Computed values

Calculations on a pair made of a Si dopant on a Hf site and a Ta dopant on a Hf site in baddeleyite-type HfO₂ (charge 0, spin 1/2, about C1 symmetry, nucleus: Hf with 7 O at 2.04 to 2.24 Å, 3.46 Å from the atom with the most spin) with DD-PBE0 on HSE06 geometries yield a spin density integrated over the atom's Voronoi cell of 0.010 electrons.